Computed values

* RaCuScSe3 [#63]: r²SCAN+rVV10 average QTAIM atomic volume of Ra 29.4 Å3, average QTAIM atomic volume of Cu 13.8 Å3, average QTAIM atomic volume of Sc 10.9 Å3, average QTAIM atomic volume of Se 31.1 Å3
* Tl2Mo9S11 [#148]: r2SCAN meta-GGA average QTAIM atomic volume of Tl 30.6 Å3, average QTAIM atomic volume of Mo 13.5 Å3, average QTAIM atomic volume of S 24.5 Å3
* BiPtF7 [#14]: r2SCAN meta-GGA average QTAIM atomic volume of Bi 15.8 Å3, average QTAIM atomic volume of Pt 12.3 Å3, average QTAIM atomic volume of F 14.4 Å3
* AgCr2O6 [P-1]: r²SCAN+U average QTAIM atomic volume of Ag 16.7 Å3, average QTAIM atomic volume of Cr 7.7 Å3, average QTAIM atomic volume of O 16.3 Å3
* BaAu4As2 [C2/m]: r²SCAN+rVV10 average QTAIM atomic volume of Ba 26.7 Å3, average QTAIM atomic volume of Au 24.2 Å3, average QTAIM atomic volume of As 22.0 Å3
* Sr2ScAg3Sb4 [#115]: r²SCAN+rVV10 average QTAIM atomic volume of Sr 21.4 Å3, average QTAIM atomic volume of Sc 14.2 Å3, average QTAIM atomic volume of Ag 23.8 Å3, average QTAIM atomic volume of Sb 34.5 Å3
* SrPt2AlSn [#129]: r2SCAN meta-GGA average QTAIM atomic volume of Sr 18.5 Å3, average QTAIM atomic volume of Pt 29.8 Å3, average QTAIM atomic volume of Al 8.3 Å3, average QTAIM atomic volume of Sn 20.9 Å3
* VGeAs [#129]: r2SCAN meta-GGA average QTAIM atomic volume of V 10.2 Å3, average QTAIM atomic volume of Ge 15.8 Å3, average QTAIM atomic volume of As 19.6 Å3
* Sc2MgZn16 [#160]: r2SCAN meta-GGA average QTAIM atomic volume of Sc 13.0 Å3, average QTAIM atomic volume of Mg 6.0 Å3, average QTAIM atomic volume of Zn 16.0 Å3
* Am2O(PO4)2 [#64]: r2SCAN meta-GGA average QTAIM atomic volume of Am 15.7 Å3, average QTAIM atomic volume of P 2.8 Å3, average QTAIM atomic volume of O 16.6 Å3
* Mg5PdAu2Sn2 [#127]: r2SCAN meta-GGA average QTAIM atomic volume of Mg 6.8 Å3, average QTAIM atomic volume of Pd 36.9 Å3, average QTAIM atomic volume of Au 33.2 Å3, average QTAIM atomic volume of Sn 32.9 Å3
* Tl2Ca3I8 [#12]: r²SCAN+rVV10 average QTAIM atomic volume of Tl 34.1 Å3, average QTAIM atomic volume of Ca 14.6 Å3, average QTAIM atomic volume of I 53.3 Å3
* Ba5MgAg4 [#123]: r2SCAN meta-GGA average QTAIM atomic volume of Ba 31.4 Å3, average QTAIM atomic volume of Mg 43.9 Å3, average QTAIM atomic volume of Ag 38.4 Å3
* AcCdBiO [#129]: r²SCAN+rVV10 average QTAIM atomic volume of Ac 24.3 Å3, average QTAIM atomic volume of Cd 22.4 Å3, average QTAIM atomic volume of Bi 38.1 Å3, average QTAIM atomic volume of O 15.0 Å3
* Tl2FeHfO6 [#146]: r²SCAN+U average QTAIM atomic volume of Tl 17.4 Å3, average QTAIM atomic volume of Fe 7.8 Å3, average QTAIM atomic volume of Hf 9.9 Å3, average QTAIM atomic volume of O 12.5 Å3
* Sr2MgAu4Zn3 [#115]: r2SCAN meta-GGA average QTAIM atomic volume of Sr 19.5 Å3, average QTAIM atomic volume of Mg 7.4 Å3, average QTAIM atomic volume of Au 30.6 Å3, average QTAIM atomic volume of Zn 16.5 Å3
* C16H11NO3 [#2]: r²SCAN+rVV10 average QTAIM atomic volume of C 9.6 Å3, average QTAIM atomic volume of H 5.5 Å3, average QTAIM atomic volume of O 17.0 Å3, average QTAIM atomic volume of N 13.3 Å3
* P4N4Br8 [#86]: r²SCAN+rVV10 average QTAIM atomic volume of P 6.6 Å3, average QTAIM atomic volume of N 18.7 Å3, average QTAIM atomic volume of Br 35.5 Å3
* Ba2SmCu3O6 [#123]: r²SCAN+U average QTAIM atomic volume of Ba 23.7 Å3, average QTAIM atomic volume of Sm 14.3 Å3, average QTAIM atomic volume of Cu 13.9 Å3, average QTAIM atomic volume of O 12.6 Å3
* Na2PtRh2O6 [#12]: r2SCAN meta-GGA average QTAIM atomic volume of Na 8.0 Å3, average QTAIM atomic volume of Pt 13.2 Å3, average QTAIM atomic volume of Rh 12.5 Å3, average QTAIM atomic volume of O 12.6 Å3
* RbHTe [#38]: r²SCAN+rVV10 average QTAIM atomic volume of Rb 30.4 Å3, average QTAIM atomic volume of H 8.7 Å3, average QTAIM atomic volume of Te 52.2 Å3
* CrCo3 [Pmmn]: r2SCAN meta-GGA average QTAIM atomic volume of Cr 9.9 Å3, average QTAIM atomic volume of Co 11.5 Å3
* MgTaB4 [#71]: r2SCAN meta-GGA average QTAIM atomic volume of Mg 4.6 Å3, average QTAIM atomic volume of Ta 12.3 Å3, average QTAIM atomic volume of B 9.5 Å3
* Bi2Se2S [#62]: r²SCAN+rVV10 average QTAIM atomic volume of Bi 23.9 Å3, average QTAIM atomic volume of Se 30.1 Å3, average QTAIM atomic volume of S 27.3 Å3
* HfTaN2 [#57]: r2SCAN meta-GGA average QTAIM atomic volume of Hf 11.1 Å3, average QTAIM atomic volume of Ta 12.1 Å3, average QTAIM atomic volume of N 10.5 Å3
* CaY5Zn6 [#65]: r2SCAN meta-GGA average QTAIM atomic volume of Ca 14.5 Å3, average QTAIM atomic volume of Y 17.8 Å3, average QTAIM atomic volume of Zn 28.4 Å3
* SrMg3GeN4 [#8]: r2SCAN meta-GGA average QTAIM atomic volume of Sr 16.9 Å3, average QTAIM atomic volume of Mg 5.3 Å3, average QTAIM atomic volume of Ge 9.9 Å3, average QTAIM atomic volume of N 18.9 Å3
* WNi4Pt4 [I4/mmm]: r2SCAN meta-GGA average QTAIM atomic volume of W 12.4 Å3, average QTAIM atomic volume of Ni 10.9 Å3, average QTAIM atomic volume of Pt 16.1 Å3
* B6H10 [#36]: r²SCAN+rVV10 average QTAIM atomic volume of B 6.3 Å3, average QTAIM atomic volume of H 10.1 Å3
* Rb2NaMgBr5 [#36]: r²SCAN+rVV10 average QTAIM atomic volume of Rb 28.2 Å3, average QTAIM atomic volume of Na 10.2 Å3, average QTAIM atomic volume of Mg 6.3 Å3, average QTAIM atomic volume of Br 42.6 Å3
* Y2Fe2Si2B [#12]: r2SCAN meta-GGA average QTAIM atomic volume of Y 14.9 Å3, average QTAIM atomic volume of Fe 14.7 Å3, average QTAIM atomic volume of Si 19.7 Å3, average QTAIM atomic volume of B 13.5 Å3
* La5Nb2O12 [#12]: r2SCAN meta-GGA average QTAIM atomic volume of La 19.0 Å3, average QTAIM atomic volume of Nb 9.7 Å3, average QTAIM atomic volume of O 15.2 Å3